Within r2SCAN+U, Na4Mn11O24 [C2/m, #12] is found to have a shear modulus of 35 GPa and a Young's modulus of 89 GPa.

Within DFT (r2SCAN), YPbGe [Cmcm] is found to have a volume of 25.2 Å³ per atom.

Within HSEsol, Cu16Hg8Si7PoTe32 [P-42m] is found to have a calculated band gap of 0.65 eV.

Within DFT (r2SCAN), the (211) surface of Sr3B2N4 [Pm-3m] is found to have a surface energy of 1.94 J/m².

Within DFT (r2SCAN), ordered Ga0.5Al1.5O3 [P-1, #2] is found to have a density of 4.27 g/cm³, an energy above competing phases of 12 meV/atom and a cohesive energy of 6.06 eV/atom.

Y2Te3 [Fddd] was studied in hybrid DFT (HSE06), where its calculated least direct gap equals 1.17 eV and its calculated band gap with spin-orbit coupling equals 0.85 eV.

Within r2SCAN+rVV10, Va_O⁰ in trilithium vanadate [Pmn21, #31] is found to have a change of the net moment by a vacancy of 0.00 μB.

La4O4TeSe(103) surface [P4/mmm, #123] was studied in DFT (r2SCAN), where its ionization energy equals 3.29 eV.

Within r2SCAN+rVV10, AgBi3(051) surface [Imm2, #44] is found to have a surface energy of 0.49 J/m².

ZnMoTeO6 [P21212, #18] was studied in hybrid DFT (HSE06), where its calculated least direct gap equals 4.33 eV.

Within r2SCAN+rVV10, Mg12Zn2AlMoTe16 [I-42m] is found to have a volume of 32.5 Å³ per atom.

Within r2SCAN+U, barium tin tetrafluoride [P4/nmm, #129] is found to have a bulk modulus of 26 GPa.

Th2N2ClF [R-3m, #166] was studied in r2SCAN+rVV10, where its magnetic moment equals 0.00 μB per atom.

Within r2SCAN+U, Mg2HfTiO6 [R3] is found to have a bulk modulus of 180 GPa.

Within hybrid DFT (HSE06), ordered In0.75Ga0.25P [I-42m, #121] is found to have a magnetic moment of 0.00 μB per atom.

Within r2SCAN+rVV10, SnVO4(201) surface [Cmmm, #65] is found to have a work function of 4.82 eV.

Mg2Si2As3P(30-1) surface [C2, #5] was studied in DFT (r2SCAN), where its ionization energy equals 5.40 eV.

Na8GdGa6Ge5O24(CH4)(BH4) [P2] was studied in DFT (r2SCAN), where its volume equals 14.8 Å³ per atom.

Within r2SCAN+rVV10, RbPa3O8 [R-3m, #166] is found to have a density of 8.39 g/cm³ and a cohesive energy of 7.33 eV/atom.

CaB2C2 [I4/mcm, #140] was studied in r2SCAN+rVV10, where its volume equals 10.5 Å³ per atom.

CuIn2Ga2O7 [P63/mmc, #194] was studied in DFT (r2SCAN) (remark: the magnetic order is undecided), where its largest atomic moment equals 0.78 μB, its magnetisation equals 0.00 T, its size of the spin polarisation at Fermi level equals 0.00 % and its lead of parallel spins over the best other order equals 0.0 meV per magnetic atom.

Within r2SCAN+rVV10, AuP5O13 [Cc] is found to have an energy above competing phases of 35 meV/atom.

Within RPBE, Hf3Ni2Ge3(010) surface [Cmcm, #63] is found to have an adsorption energy of whole N2 in RPBE of -0.85 eV.

FePt2Zn [P4/mmm, #123] was studied in DFT (r2SCAN), where its formation energy equals -0.48 eV per atom.

Within DFT (r2SCAN), FeGa4(211) surface [Im-3m, #229] is found to have a surface energy of 1.10 J/m².

Ti6NiCd2 [I4/mmm, #139] was studied in DFT (r2SCAN), where its volume equals 17.0 Å³ per atom.

LiYGe [Pnma] was studied in DFT (r2SCAN), where its formation energy equals -0.81 eV per atom.

Mg4Zr5 [P63mc] was studied in DFT (r2SCAN), where its density equals 4.47 g/cm³, its energy above competing phases equals 55 meV/atom, its cohesive energy equals 3.89 eV/atom and its states at Fermi level equals 0.89 per eV per atom.

Within DFT (r2SCAN), the (10-11) surface of MgTiTa2N4 [P-3m1] is found to have a surface energy of 2.51 J/m².

Within HSE06+D3, CdZnTeSe [R3m, #160] is found to have a formation energy of -0.62 eV per atom.

Zn11Fe6Ti6O32 [R3] was studied in r2SCAN+U, where its volume equals 10.9 Å³ per atom.

CsY3Sc2Zr3N9 [P3m1] was studied in r2SCAN+rVV10, where its volume equals 13.8 Å³ per atom.